1. In5GaP4As2 (P-4m2), Ge_P (next to 4 In), substituted fraction x = 1/8: r2SCAN+rVV10 energy of substitution 1.55 eV
2. epsilon-Fe5Al8, Ni_Fe (12-fold site), substituted fraction x = 1/10: DFT-PBEsol energy of substitution -0.20 eV